At the HISS level, AlMo2C(11-20) surface [R3m, #160] (d_slab = 4.5 Å) shows an electronic DOS in a window of about ±0.2 eV centered on the Fermi energy of 0.338 states/eV per atom.

According to SOGGA, AuF2 (gold difluoride) [Cmce, #64] has an electronic DOS in a window of about ±0.2 eV centered on the Fermi energy of 0.480 states/eV per atom.

At the rVV10 level, a freestanding sheet of Hf2S3Te [C2/m, #12] (3 ML) shows an electronic DOS in a window of about ±0.2 eV centered on the Fermi energy of 0.094 states/eV per atom.

According to PBEsol, Ti6NO2(11-20) surface [P-31m, #162] (d_slab = 10.2 Å) has an electronic DOS in a window of about ±0.2 eV centered on the Fermi energy of 1.095 states/eV per atom.

According to r2SCAN+SOC, Ir8Nb(110) surface [I4/mmm, #139] (d_slab = 5.8 Å) has an electronic DOS in a window of about ±0.2 eV centered on the Fermi energy of 1.021 states/eV per atom.

At the LDA level, a film, in (11-20) orientation, of PtSrAs (film thickness ~11 Å, plane indexed on the ordered lattice) shows an electronic DOS in a window of about ±0.2 eV centered on the Fermi energy of 0.476 states/eV per atom.

At the PBEsol level, ZnCuNiRh(110) surface [F-43m, #216] (d_slab = 6.1 Å) shows an electronic DOS in a window of about ±0.2 eV centered on the Fermi energy of 1.214 states/eV per atom, a spin polarization near EF of -40.94 % and a maximum local spin moment of 0.362 μ_B.

At the HSE06 level, AgAu4Mn(101) surface [P4/mmm, #123] (d_slab = 6.3 Å) (remark: not the ground state) shows an electronic DOS in a window of about ±0.2 eV centered on the Fermi energy of 0.267 states/eV per atom, a spin polarization near EF of 11.66 % and a maximum local spin moment of 4.511 μ_B.

According to LDA, GaNi2Mg(110) surface [P4/mmm, #123] (d_slab = 8.3 Å) (remark: doubtful) has an electronic DOS in a window of about ±0.2 eV centered on the Fermi energy of 0.491 states/eV per atom.

According to r2SCAN, AlZrMg(10-10) surface [P-62m, #189] (d_slab = 20.4 Å) has an electronic DOS in a window of about ±0.2 eV centered on the Fermi energy of 0.673 states/eV per atom.

According to r2SCAN, Al2ZnNi3(110) surface [P4/mmm, #123] (d_slab = 8.1 Å) has an electronic DOS in a window of about ±0.2 eV centered on the Fermi energy of 0.462 states/eV per atom.

At the r2SCAN level, SnZr3(001) surface [Cmcm, #63] (d_slab = 5.1 Å) shows an electronic DOS in a window of about ±0.2 eV centered on the Fermi energy of 1.154 states/eV per atom.

According to TM, a freestanding sheet of TaSe2 (tantalum diselenide) [Cmce, #64] (3 ML) has an electronic DOS in a window of about ±0.2 eV centered on the Fermi energy of 0.823 states/eV per atom.

At the PBEsol level, WTiB2(010) surface [Pmc21, #26] (d_slab = 4.5 Å) shows an electronic DOS in a window of about ±0.2 eV centered on the Fermi energy of 0.550 states/eV per atom.

According to HISS, Zn8Pd(110) surface [I4/mmm, #139] (d_slab = 11.5 Å) has an electronic DOS in a window of about ±0.2 eV centered on the Fermi energy of 0.213 states/eV per atom.

At the PBEsol level, RhRaF6(11-20) surface [R-3m, #166] (d_slab = 7.6 Å) shows an electronic DOS in a window of about ±0.2 eV centered on the Fermi energy of 0.916 states/eV per atom, a spin polarization near EF of -97.39 % and a maximum local spin moment of 0.576 μ_B.